Calculated properties

| compound | system | functional | remark | min E_seg vs. substitutional solute in bulk Al (E_seg < 0: segregation favored) [eV] |
|---|---|---|---|---|
| Ti at the Σ5 (310)[001] symmetric tilt grain boundary in fcc Al | one solute atom per 1.01 nm² | RPBE | the same calculation in r2SCAN missed its lab check; may depend on the cell's size | 0.06 |